Simulation summary

Ge2O6Zr in P-31m / r2SCAN / net spin moment 0.00 μB/atom
B3CoV in Cmcm / r2SCAN / net spin moment 0.00 μB/atom
two-layer pseudowollastonite (CaO3Si) / r2SCAN / net spin moment 0.00 μB/atom
Ba3F2In2O5 in I4/mmm / r2SCAN / net spin moment 0.00 μB/atom
GaAl2(PO4)3 in C2 / r2SCAN / net spin moment 0.00 μB/atom
Nb6PdPt in Pm-3 / r2SCAN / net spin moment 0.00 μB/atom
Cr4AlGeC2 in P-6m2 / r2SCAN / net spin moment 0.00 μB/atom
As6Mg4Rh7 in Im-3m / r2SCAN / net spin moment 0.00 μB/atom
MgSe3Zn2 in Cc / HSE06 / net spin moment 0.00 μB/atom
MgNi2Si2 in Cmcm / r2SCAN / net spin moment 0.00 μB/atom
orthorhombic perovskite H3MgNa / r2SCAN / net spin moment 0.00 μB/atom
Cu5MgO8 in I-4m2 / r2SCAN+U / net spin moment 0.00 μB/atom
chalcopyrite As2CdSi / r2SCAN+rVV10 / net spin moment 0.00 μB/atom
RbLiPbO3 in Cmcm / r2SCAN+rVV10 / net spin moment 0.00 μB/atom
MnO8Pd3 in R-3m / r2SCAN / net spin moment 0.00 μB/atom
NbRu2 in P63/mmc / r2SCAN / net spin moment 0.00 μB/atom
O8TiWY2 in C2 / r2SCAN / net spin moment 0.00 μB/atom
ordered ZnTe0.25Se0.75 in P-43m / HSEsol / net spin moment 0.00 μB/atom
CaP2Zr in R-3m / r2SCAN / net spin moment 0.00 μB/atom
Cr2Se4Ti in C2/m / r2SCAN / net spin moment 1.14 μB/atom
C2TiV2 in Immm / r2SCAN / net spin moment 0.00 μB/atom
zinc-blende Ge0.5Si0.5 / r2SCAN+rVV10 / net spin moment 0.00 μB/atom
Ca2O9Sc4Sr in R32 / r2SCAN / net spin moment 0.00 μB/atom
CuMnO6Te in Pc / r2SCAN+U / net spin moment 0.22 μB/atom